First-principles data

When orthorhombic SnGe2O6 [C222] (5 GPa) is calculated with DFT-PBE (remark: doubtful), the directional harmonic mean hole mass ⟨1/mh*⟩⁻¹ is 3.244 m0. When trigonal PbZnSe2 [P3m1] is calculated with DFT-PBEsol, the directional harmonic mean hole mass ⟨1/mh*⟩⁻¹ is 0.431 m0. When SrRuO3 (orthorhombic) is measured, the saturation moment per atom is 0.28 μB (low temperature). We ran DFT-PBE on cubic perovskite SRO and found that its magnetic moment is 0.36 μB/atom. When an ultrathin sheet of Nb2Mo2S5Se3 (strained +1% along both in-plane axes) is calculated with revPBE, the work function Φ is 5.69 eV. When hexagonal tungsten disilicide (+2.25% (10-10) biaxial strain) is calculated with PET-OMAD-S (machine-learned potential), the ΔE vs. the undeformed cell is 18.88 meV atom⁻¹ and the mean in-plane stress (negative in compression) is 9.693 GPa. When tetragonal ThTc2Si2 [I4/mmm] (-1.6% (001) biaxial strain) is calculated with SevenNet-l3i5 (machine-learned potential), the lowest Γ-point phonon frequency excluding acoustic modes (imaginary reported as negative) is 59.67 cm-1. We ran SevenNet-0 (machine-learned potential) on IrCo3GeSi3 [R3] (+3% uniaxial strain along [11-20], other dimensions held) and found that its ΔE vs. the undeformed cell is 7.550 meV atom⁻¹ and its uniaxial stress σ (positive in tension) is 6.183 GPa. We ran EAM (force field) on rhombohedral PdAu [R-3m] (+1% (0001) biaxial strain, out-of-plane dimension fixed) and found that its ΔE vs. the undeformed cell is 3.656 meV atom⁻¹ and its mean in-plane stress (negative in compression) is 3.597 GPa. When orthorhombic ZrTaSi2 [Pmc21] is calculated with PET-OMat-S (machine-learned potential), the lowest Γ-point phonon frequency excluding acoustic modes (imaginary reported as negative) is 88.50 cm-1. We ran DFT-PBEsol on rhombohedral Pt4Bi7Sb [R3] (+0.8% (0001) biaxial strain) and found that its DOS near EF (about ±0.4 eV) is 0.349 states/eV per atom, its ΔE vs. the undeformed cell is 1.094 meV atom⁻¹ and its mean in-plane stress (negative in compression) is 0.835 GPa. When trigonal GaAlAs2 [P3m1] (+2.4% (0001) biaxial strain) is calculated with GW (G₀W₀@PBEsol), the calculated smallest direct gap is 1.258 eV. When orthorhombic W2MoReS8 [Pmm2] is calculated with GFN1-xTB (tight binding) (remark: doubtful: it relaxed to a cell whose proportions differ from the given one's by over 8%; without LO-TO splitting), the ω_max(Γ) is 439 cm-1.